Ir(111) surface with a 1/4 ML (2×2) oxygen overlayer in fcc hollow sites, O atom (bonded to C and Ti, and to Ir of the surface; one of 3 alike) of intact adsorbed Ti(OMe)4, coverage = 0.98/nm2
functional: r2SCAN ΔSCF on r2SCAN+rVV10 geometries
remark: not checked against measurements; a bond of the surface opens
core-level O 1s binding-energy shift (relative to O bonded to C and Ti in gaseous Ti(OMe)4, after adding the adsorbate-free surface's work function): -0.42 eV
initial-state part of the O 1s shift (relative to O bonded to C and Ti in gaseous Ti(OMe)4, after adding the adsorbate-free surface's work function): 2.07 eV
final-state (screening) part of the O 1s shift (relative to O bonded to C and Ti in gaseous Ti(OMe)4, after adding the adsorbate-free surface's work function): -2.49 eV

alpha-quartz GeO2 (space group #152), silicon incorporated on the germanium sublattice next to fluorine incorporated on the oxygen sublattice (Si_Ge–F_O), charge +1, atom: O with 1 Si at 1.62 Å and 1 Ge at 1.74 Å, 1.6 Å from the defect
functional: HSE06 ΔSCF on r2SCAN geometries
remark: such values missed their lab check
core-level O 1s binding-energy shift (relative to the perfect crystal): 0.64 eV

(0001)-oriented hexagonal La2O3 with a hydroxylated surface carrying 10.0 OH sites per nm², surface O atom (bonded to 2 H and 2 La; donating an H bond to F, donating an H bond to O; 0.2 Å above the adsorbate-free surface's top heavy atom) beside intact adsorbed MoF6, coverage = 0.83/nm2
functional: PBEsol ΔSCF on r2SCAN+rVV10 geometries
remark: its lab check passed, but had no case like this; one of several forms of this termination; the surface is metastable, as it has a lower form; the substrate's O line converged slowly; a bond of the surface opens; a little less sure, as it converged slowly
core-level O 1s binding-energy shift (relative to the substrate's own line): 3.98 eV

In-Ga-Zn oxide (amorphous, 2:1:3 metal atomic ratio), O atom (neighbours Zn at 1.86 Å (which has 4 O), Ga at 2.01 Å (5 O), Zn at 2.02 Å (4 O), Zn at 2.36 Å (4 O); 2.51 Å from the defect) at interstitial H (charge -1; as H on metal; nearest metals Zn at 1.6 Å, Zn at 1.7 Å, Zn at 2.8 Å, Zn at 2.8 Å and Ga at 3.0 Å)
functional: HSE06 ΔSCF on r2SCAN geometries
remark: not checked against measurements; a learned potential made the glass; usually not the lowest form at this charge; without the cell's charged background, about 0.2 eV higher per unit of positive charge
core-level O 1s binding-energy shift (relative to its element's mean in the defect-free film): -0.28 eV